| formula | space group | case | theory | remark | result |
|---|---|---|---|---|---|
| Cl on O's site in amorphous In-Ga oxide (In:Ga = 1:2) | - | Fermi level at the conduction band minimum, against ½Cl2 and ½O2 | HSE06 (relaxed in HSE06) | a learned potential made the glass; not checked against measurements | standard deviation of the site-dependent formation energy for the charge state q = +1 0.63 eV |
| amorphous In-Zn-O with In:Zn = 1:2 | - | O atom (bonded to 3 In and 1 Zn; 3.78 Å from the defect) at an O vacancy holding one H (charge -1; as H on metal; the missing O was bonded to 3 In and 1 Zn; nearest metals In at 2.2 Å, In at 2.2 Å, Zn at 2.3 Å, In at 2.3 Å and In at 3.1 Å) | r2SCAN meta-GGA | such values missed their lab check; a learned potential made the glass; it may ionize in a larger cell; metals trap two of the electrons, and in HSE06 such forms are almost never as stable as charge +1 | NQCC C_Q for ¹⁷O 3.40 MHz; quadrupolar asymmetry parameter ηQ 0.29 |
| otherwise clean (10-10)-oriented GaN surface | - | reaction GaCl2* + H* → GaCl* + HCl(g) (elimination from an adsorbed fragment; the group's Cl leaves with the other site's H) at two bonded surface atoms (Ga-H and N-GaCl2), 1.32 nm² cell | r2SCAN+rVV10 | not checked against measurements; the surface rearranged as it relaxed | reaction energy with products at infinite separation 1.68 eV |
| cobalt disilicide | No. 225 | Co-site Bi | optB86b-vdW on r2SCAN geometries | not checked against measurements | dissolution energy of Bi with elemental bulk Bi and Co as reference states 5.18 eV |
| β-gallium(III) oxide | No. 12 | Ga-site Fe complexed with Ga-site Mg, charge 0, spin 2, on the Ga site with 6 O at a mean 2.00 Å and the Ga site with 6 O at a mean 2.00 Å, about C1 symmetry | DD-PBE0 on HSE06 geometries | - | total iron spin population 3.65 electrons; total gallium spin population 0.04 electrons; total magnesium spin population 0.00 electrons; total oxygen spin population 0.31 electrons |
| ruthenium | No. 194 | Ti-F complex (substitutional Ti and off-center substitutional F on two Ru sites), 96-site supercell | RPBE on rescaled r2SCAN geometries | not checked against measurements; may include binding to the vacancy beside F; the interaction reaches far, so further shells and periodic images may matter; only an order of magnitude, with no vibrational entropy | log₁₀ K_pair at 100 °C (dilute-limit equilibrium ratio of pair concentration to the product of isolated-solute concentrations, all per host atom) 12.7; log₁₀ K_pair at 400 °C (dilute-limit equilibrium ratio of pair concentration to the product of isolated-solute concentrations, all per host atom) 7.3 |
| second transition state for Ge–Sn bond cleavage by aqueous F⁻ in the GeSn cluster model GeH2(OH)-SnH3 | - | 3 further explicit waters, etchant at 1 mol/L, direct path with no adduct; at this point: H transfer | ωB97M-V/SMD//B3LYP-D4 | - | IAO charge on the central Ge atom 1.19 e; intrinsic atomic orbital (IAO) charge of the departing tin 0.22 e |
| dimerized Si(100) (2×1) fully covered by OH/H pairs, one per dimer, with the OH groups in line along one side of the row | - | surface Si atom (bonded to H and 2 Si, and to O of the adsorbate; 1.5 Å below the adsorbate-free surface's top heavy atom) beside reacted SO2 (inserted into a surface Si-Si bond), coverage 0.85 per nm² | r2SCAN on r2SCAN+rVV10 geometries | the surface is metastable, as it has a lower form; other products may be lower | net Bader charge of the silicon atom in the ground state 1.31 e; Bader atomic charge q(Si) in the core-hole final state, hole charge counted 0.41 e |
| amorphous In-Ga-O with In:Ga = 1:5 | - | Ga atom (with a share of the trapped electrons; neighbours O at 1.87, 1.88 and 1.91 Å; nearest metal Ga at 2.38 Å; 4.16 Å from the defect) at interstitial H (charge -1; as a hydroxyl; nearest metals Ga at 2.6 Å, Ga at 2.6 Å, Ga at 2.8 Å, Ga at 2.8 Å and In at 3.0 Å) | LAK on r2SCAN geometries | such values missed their lab check; a learned potential made the glass; the structure isn't a minimum in HSE06; metals trap two of the electrons, and in HSE06 such forms are almost never as stable as charge +1; includes a lasting rearrangement of the glass; the sign means little, as η is near 1 | ⁷¹Ga QCC (C_Q) -18.8 MHz; quadrupolar asymmetry parameter ηQ 0.83 |
| w-ZnO:Ca with Ca at 25% of cation sites | - | (0001) film at +1% biaxial strain, one quasi-random Zn36Ca12O48 cell, uniform polarization reversal through the layered hexagonal structure | r2SCAN+rVV10 | not checked against measurements | transition-state energy for polarization switching, relative to the initial polar state 121.8 meV per formula unit; ΔE(reversed − initial), same dopant site occupancy 4.5 meV per formula unit; spontaneous polarisation along c, taken as half the switched charge 64.4 μC/cm2 |
| initially clean Ge(100)-p(2×2) with buckled dimers after adsorption of 7.8 I atoms per nm² | - | reaction 1/2 I2(g) → I(surface), 1.28 nm² cell | HSE06//r2SCAN+rVV10 | r2SCAN+rVV10 missed its lab check on metals; a rebuilt layer, which a real surface needn't reach | cumulative average reaction energy up to this coverage, starting from zero -1.01 eV; mean energy of reaction for raising the coverage from 6.2 per nm² to this value 0.28 eV |
| monoclinic ZrO2 | P21/c | Ge on Zr's site next to interstitial O, charge +1, spin 1/2, about C1 symmetry, nucleus: O with 4 Zr at 2.14 to 2.28 Å, 2.79 Å from the atom with the most spin | PBEsol on HSE06 geometries | - | isotropic ¹⁷O hyperfine constant A_iso -4.18 MHz; axial component of the ¹⁷O hyperfine tensor, (A∥ − A_iso)/2 -3.91 MHz; quadrupolar coupling constant χ of oxygen-17 -0.81 MHz; spin-up minus spin-down electron count in the atom's Voronoi cell 0.023 electrons |
| wurtzite aluminum nitride | - | N-site C complexed with N-site C, charge +3, Cs symmetry, atom: one of the defect's two C, with 1 C and 4 Al as neighbours | r2SCAN meta-GGA | - | on-site force constant along the stiffest axis (all other atoms fixed) 45.7 eV/Å²; on-site IFC (intermediate axis, other atoms fixed) 18.6 eV/Å²; on-site force constant along the softest direction (all other atoms fixed) 6.21 eV/Å² |
| gas-phase protolysis Ru(Me-amd)2(CO)2 + HN(CH3)2 → Ru(N(CH3)2)(Me-amd)(CO)2 + HMe-amd | - | HMe-amd: N,N'-dimethylacetamidine, Me-amd: N,N'-dimethylacetamidinate | ωB97M-V//ωB97X-D3(BJ) | this method missed its lab check on activation energies; the saddle lies below the separated products | ΔH‡ (298 K, singlet path, vs. separated reactants) -35.3 kJ mol⁻¹ |
| three-reactant thermal ALD of rhodium on the Rh(111) facet, with a [RhCl(CO)2]2 dose, then an O2 dose, then a CH3OH dose | - | doses: 10 Pa for 2 s then 100 Pa for 10 s then 100 Pa for 10 s, with 5 s purges | a mean-field microkinetic model on r2SCAN+rVV10//rev-vdW-DF2 (worse than guessing on published processes) | this model missed its lab check; the model has no sink for the precursor's carbon, so any that stays limits growth; the slab's lower magnetic state isn't used; near this end, growth may be false, as it's under a layer whose volatility is assumed | lower limit of the ALD temperature window (scanned from 50 to 400 °C) 275 °C |
| AlSb | F-43m | Cu on Al's site | HSE06 hybrid DFT | spin-orbit coupling matters here, and is left out; less sure for a partly filled d or f shell; this method missed its lab check | (-/2-) CTL above the VBM 0.64 eV; (-/2-) CTL below the CBM 1.11 eV |